First-principles data

crystal & space group & method & remark & energy of mixing from Ag4AuSnSb2 and Ag4AuSnBi2 in the P-4m2 structure [meV/atom] \\
\hline
Ag8Au2Sn2Bi3Sb & Fmm2 & DFT (PBEsol) & doubtful: the cell and its end members may not have kept one structure & -0.221 \\